DFT results

r²SCAN+rVV10 gives the reaction Ga(C2H5)* + 2 F* → Ga vacancy + GaF2(C2H5)(g) at a top Ga atom (originally bonded to 6 F) on GaF3 (01-12) facet at its site of sixfold coordination (cell area 2.01 nm²) (remark: not checked against measurements; a state may be metastable) a desorption energy (E_des) of the etch product of 4.48 eV.
RPBE//r²SCAN+rVV10 gives the reaction Hf(NMe2)4* → Hf vacancy + Hf(NMe2)4(g) at a top Hf atom (originally bonded to 6 F) on amorphous HfF4 (cell area 1.39 nm²) (remark: not checked against measurements; a state may be metastable; one site of one small amorphous model) a desorption energy (E_des) of the etch product of 0.06 eV.
ωB97M-V//r²SCAN+rVV10 gives the reaction Zr(py)* + 4 F* → Zr vacancy + ZrF4(py)(g) (py = pyridine) at a top Zr atom (originally bonded to 6 F) on amorphous ZrF4 (cell area 1.39 nm²) (remark: not checked against measurements; one site of one small amorphous model) a desorption energy (E_des) of the etch product of 3.45 eV.
ωB97M-V//r²SCAN+rVV10 gives the reaction Hf(C2H5)2* + 2 F* → Hf vacancy + HfF2(C2H5)2(g) at a top Hf atom (originally bonded to 6 F; already out on the surface, 6.3 Å from its lattice site) on HfO2(-111) (monoclinic, fluorinated surface, 18.3 F/nm²) (on a reconstructed surface, cell area 1.31 nm²) (remark: not checked against measurements; the surface has many rebuilt forms, and lower ones may exist; the surface is metastable, as it has a lower form) a desorption energy (E_des) of the etch product of 2.60 eV.
r²SCAN+rVV10 predicts that the reaction Hf(acnac)3* + F* → Hf vacancy + HfF(acnac)3(g) (acnac = 4-iminopent-2-en-2-olate) at a top Hf atom (originally bonded to 6 F) on HfF4(100) (1.52 nm² cell) (remark: not checked against measurements; a state may be metastable) has a desorption energy (E_des) of the etch product of 3.48 eV.
HSE06-D3(BJ)//r²SCAN+rVV10 gives the reaction Sc(NMe2)3* → Sc vacancy + Sc(NMe2)3(g) at a top Sc atom (originally bonded to 5 F) on 5-fold site on the ScF3(100) surface (cell area 1.62 nm²) (remark: not checked against measurements; a state may be metastable; includes a rearrangement of the surface; the vacancy's form may be peculiar to r2SCAN+rVV10) a desorption energy (E_des) of the etch product of 5.37 eV.
ωB97M-V//r²SCAN+rVV10 gives the reaction La(tfac)2* + F* → La vacancy + LaF(tfac)2(g) (tfac = trifluoroacetylacetonate) at a top La atom (originally bonded to 9 F) on LaF3(0001) (1.33 nm² cell) (remark: not checked against measurements; a state may be metastable) a desorption energy (E_des) of the etch product of 5.98 eV.
RPBE//r²SCAN+rVV10 predicts that the reaction In(tfac)3* → In vacancy + In(tfac)3(g) (tfac = trifluoroacetylacetonate) at a top In atom (originally bonded to 3 O and 3 F) on fluorinated bixbyite In2O3(111), with 3.4 F per nm² (1.78 nm² cell) (remark: not checked against measurements; a state may be metastable) has a desorption energy (E_des) of the etch product of -1.22 eV.